linear response in PBEsol gives lanthanum silver silicide (LaAgSi2) in Cmcm, orthorhombic an electron-phonon coupling λ of 0.26. HSE06 hybrid DFT gives Ba2 P4 Si1 in I-42d, tetragonal a computed least direct gap of 1.93 eV. r2SCAN meta-GGA gives As3 Si1 Y4 in Pm-3m, cubic a phonon-limited resistivity at 300 K along the best direction in r2SCAN of 22.67 μΩ cm, a ratio of the highest to the lowest resistivity by direction in r2SCAN of 1, a phonon-limited resistivity at 77 K by Ziman's formula in r2SCAN of 2.52 μΩ cm, a rise of the phonon-limited resistivity with temperature at 300 K in r2SCAN of 0.38 % per K, a Drude lifetime of the electrons at 300 K in r2SCAN of 19.8 fs and a plasma energy in r2SCAN of 3.30 eV. r²SCAN+D4 predicts that As1 S3 Sb1 in Pna21, orthorhombic has a volume of 27 Å³ per atom.